Within DFT-r2SCAN, Ba<sub>2</sub>OsO<sub>5</sub> (space group Pnma) is found to have an absolute value of the spin moment μ<sub>S</sub> at the Os site (SOC included) of 0.65 μB.
Within DFT-r2SCAN, Mg<sub>2</sub>Pt<sub>3</sub>Ga<sub>2</sub> (space group R-3m) is found to have a reflectivity (450 nm) of 51 %, a reflectivity (550 nm) of 61 %, a reflectivity (633 nm) of 63 % and a reflectivity (650 nm) of 62 %.
C8H3F2NO (space group P212121) was studied in r2SCAN+rVV10 shifted to the HSE06 gap, where its refractive index n<sub>a</sub> at 589 nm equals 1.60, its index of refraction for b-polarized light (589 nm) equals 1.95 and its refractive index along the c axis at 589 nm equals 1.98.
Within DFT-r2SCAN, BaNi3Al2 (space group P6/mmm) is found to have a reflectivity (450 nm) of 39 %, a reflectivity (550 nm) of 49 %, a reflectivity (633 nm) of 63 % and a reflectivity (650 nm) of 65 %.
Within r2SCAN shifted to the HSE06 gap, BaSr<sub>2</sub>PbF<sub>8</sub> (space group I4/mmm) is found to have an ordinary index n<sub>o</sub> at 589 nm (E ⊥ c) of 1.58 and a refractive index along the c axis at 589 nm of 1.59.
Ni<sub>7</sub>AlP<sub>2</sub> (space group I4/mmm) was studied in DFT-r2SCAN, where its aluminum electric field gradient (V<sub>zz</sub>) equals -0.48 ×10²¹ V/m², its η of the EFG at Al equals 0.00, its absolute value of the nuclear quadrupole coupling constant of aluminum equals 1.71 MHz, its max. NQR freq. (Al) equals 0.514 MHz, its phosphorus electric field gradient (V<sub>zz</sub>) equals 0.82 ×10²¹ V/m² and its η of the EFG at P equals 0.00.
RbBBr<sub>3</sub> (space group Pnnm) was studied in r2SCAN+rVV10 shifted to the HSE06 gap, where its direct optical absorption onset E<sub>onset</sub> at 1 μm⁻¹ equals 5.43 eV, its theoretical E<sub>onset</sub> − E<sub>g</sub> equals 0.17 eV, its direct optical absorption onset E<sub>onset</sub> at 10 μm⁻¹ equals 5.69 eV, its absorption coefficient at 589 nm from direct transitions equals 0.00 per μm and its ideal PCE at 0.5 μm absorber thickness (direct transitions only) equals 0.0 %.
Sc<sub>3</sub>Ru<sub>2</sub>Sn (space group P4/mmm) was studied in DFT-r2SCAN, where its volume-normalized absorption cross section of a small nanosphere in water (400–700 nm) equals 13 μm²/μm³ and its volume-normalized absorption cross section of a small nanosphere in water (700–1350 nm) equals 4.0 μm²/μm³.
Mg<sub>2</sub>IrGe (space group P6<sub>3</sub>/mmc) was studied in DFT-r2SCAN, where its average net Bader charge per Mg atom equals 1.56 e, its average net Bader charge per Ir atom equals -2.88 e and its average net Bader charge per Ge atom equals -0.24 e.
Within DFT-HSE06, CsMnTiBr<sub>6</sub> (space group C2) is found to have a theoretical band gap of 2.6 eV.
Within r2SCAN+rVV10, K<sub>2</sub>AuI (space group P2<sub>1</sub>/m) is found to have a conduction-band effective mass along b of 0.26 m_e, an effective mass of electrons along the crystallographic a axis of 0.61 m_e and an electron effective mass perpendicular to the ab plane of 28 m_e.
PbPdO2 (space group Imma) was studied in DFT-r2SCAN, where its 6s-projected local density of states at the Fermi level per eV per lead atom equals 0.002, its 6p-projected local density of states at the Fermi level per eV per lead atom equals 0.007, its 4d-projected local density of states at the Fermi level per eV per palladium atom equals 0.029 and its 2p-projected local density of states at the Fermi level per eV per oxygen atom equals 0.006.